DFT results

sodium yttrium bismuth telluride (Na2YBiTe4) (P2/m), -2% (100) biaxial strain by WC => strain energy E_s 4.097 meV per atom, mean in-plane stress σ_∥ (positive = tensile) -1.061 GPa
CoZnI3Br (P1) by HSE06+D3(BJ) => calculated energy band gap 3.1 eV
Mg5ZnS2Se2Te2 (P1) by r2SCAN => hole effective mass m_h* harmonically averaged over directions 0.689 m_e, maximum zone-centre vibrational frequency of the computational cell 336.7 1/cm, alloy formation enthalpy from the Cm parent compounds Zn3SSeTe and Mg3SSeTe 15.74 meV per atom
B2Al3P3Sb2 (R3m) by PBEsol => E_form 0.0 eV atom⁻¹